PtS2 in P-3m1, +1% biaxial strain in the (0001) plane / rVV10 / elastic strain energy 2.363 meV/atom / average of the two in-plane principal stresses (tension taken as positive) 1.985 GPa
Mg3O7Ti2 in Cmc21, -1.2% biaxial strain in the (001) plane / rigid-ion Morse (force field) / elastic strain energy 2.980 meV/atom / average of the two in-plane principal stresses (tension taken as positive) -3.942 GPa
Ti2NbTa2C5 in C2/m, +1.5% biaxial strain in the (100) plane / SevenNet-0 (machine-learned potential) / elastic strain energy 6.625 meV/atom / average of the two in-plane principal stresses (tension taken as positive) 6.471 GPa
3R-S2W in R3m, -1.5% biaxial strain in the (0001) plane / PET-OMAD-S+D3(BJ) (machine-learned potential) / elastic strain energy 7.955 meV/atom / average of the two in-plane principal stresses (tension taken as positive) -5.319 GPa
Pt2ZnCoO4 in P2/m, -1% biaxial strain in the (100) plane / PET-MAD-S 1.6 (machine-learned potential) / elastic strain energy 2.982 meV/atom / average of the two in-plane principal stresses (tension taken as positive) -4.370 GPa
rutile O2Ti in P42/mnm, +1.5% biaxial strain in the (001) plane / PET-MAD-S 1.6 (machine-learned potential) / elastic strain energy 4.993 meV/atom / average of the two in-plane principal stresses (tension taken as positive) 4.987 GPa
OPb, nanosheet, +1% biaxial strain in its plane / MACE-MPA-0 (machine-learned potential) / elastic strain energy 1.242 meV/atom / mean normal membrane stress (tension positive) 0.452 N/m
Co2FeNi in Cmmm, -0.5% biaxial strain in the (001) plane / MACE-MPA-0 (machine-learned potential) / elastic strain energy 0.569 meV/atom / average of the two in-plane principal stresses (tension taken as positive) -1.643 GPa
GaBP2 in R3m, +1% uniaxial strain along [0001] / LDA / elastic strain energy 1.325 meV/atom / uniaxial stress (+ tensile, − compressive) 2.729 GPa
CdZnTe2 in R3m, -0.75% biaxial strain in the (0001) plane / r2SCAN (remark: doubtful: it includes the strain energy of another functional's geometry) / elastic strain energy 6.496 meV/atom
Ni6Pd in R-3, +2.25% shear strain between [1-100] and [0001] / MEAM (force field) / elastic strain energy 1.273 meV/atom / shear stress σs 1.578 GPa
rock-salt AgCl, -0.75% uniaxial strain along [110] / GFN1-xTB (tight binding) / elastic strain energy 0.032 meV/atom / uniaxial stress (+ tensile, − compressive) -0.079 GPa
TaWMo2Si8 in I-4m2, +1% biaxial strain in the (001) plane / PBE / elastic strain energy 3.690 meV/atom / average of the two in-plane principal stresses (tension taken as positive) 4.278 GPa
HfN3TiZr in P3m1, -2% uniaxial strain along [0001] / PET-MAD-S 1.6 (machine-learned potential) / elastic strain energy 3.910 meV/atom / uniaxial stress (+ tensile, − compressive) -5.637 GPa
MoTe2, nanosheet, +1.2% biaxial strain in its plane / PBE / elastic strain energy 3.159 meV/atom / mean normal membrane stress (tension positive) 1.168 N/m
AlGa2P3 in P3m1, -1% biaxial strain in the (11-20) plane / PBE / elastic strain energy 2.393 meV/atom / average of the two in-plane principal stresses (tension taken as positive) -1.763 GPa
Ag4In in P-6m2, +1.2% biaxial strain in the (0001) plane / SevenNet-l3i5 (machine-learned potential) / elastic strain energy 1.456 meV/atom / average of the two in-plane principal stresses (tension taken as positive) 0.967 GPa
Mg2O3Zn in P-3m1, +3% biaxial strain in the (0001) plane / PBE+D3(BJ) / elastic strain energy 18.19 meV/atom / average of the two in-plane principal stresses (tension taken as positive) 9.639 GPa
CdLiO4P in Pnma, -1.5% uniaxial strain along [100] / PET-OMAD-S (machine-learned potential) / elastic strain energy 0.572 meV/atom / uniaxial stress (+ tensile, − compressive) -1.090 GPa
ordered CoGe0.25Si0.75 in R3, +3.6% shear strain between [0001] and [11-20] / PET-OMat-S (machine-learned potential) / elastic strain energy 4.403 meV/atom / shear stress σs 3.495 GPa
La2GaAlO6 in C2/m, +1% biaxial strain in the (001) plane / SevenNet-0 (machine-learned potential) / elastic strain energy 2.215 meV/atom / average of the two in-plane principal stresses (tension taken as positive) 3.014 GPa
IrO6Sr2V in I4/m, +1% biaxial strain in the (110) plane / PBE / elastic strain energy 2.019 meV/atom / average of the two in-plane principal stresses (tension taken as positive) 2.887 GPa
BiSbSe2Te in R3m, +1.5% biaxial strain in the (0001) plane / revPBE+D3 / elastic strain energy 3.014 meV/atom / average of the two in-plane principal stresses (tension taken as positive) 1.115 GPa
wurtzite ZnS in P63mc, -3.6% biaxial strain in the (11-20) plane / Stillinger-Weber (force field) / elastic strain energy 20.32 meV/atom / average of the two in-plane principal stresses (tension taken as positive) -5.257 GPa